[r²SCAN] tetragonal Y2RhPd (space group #123), neutral vacant Pd site (Vac_{Pd}), 32-atom cell, from the pure elements: formation energy = 1.88 eV